| compound | system | functional | remark | initial-state Bader charge of N (no core hole) [e] | net Bader charge of the core-ionized nitrogen atom, core-hole charge included [e] |
|---|---|---|---|---|---|
| a-Si$_{3}$N$_{4}$ with 4.3 NH$_{2}$ sites and 4.3 NH sites per nm² of surface | surface N atom (bonded to 3 Si; 3.6 Å below the adsorbate-free surface's top heavy atom) beside reacted MeSO3H (split into CH3O3S (on Si) and H (on N)), adsorption density 0.86 nm⁻² | r2SCAN on r2SCAN+rVV10 geometries | one small patch, and a learned potential made the glass; the surface is metastable, as it has a lower form; other products may be lower | -2.28 | -1.71 |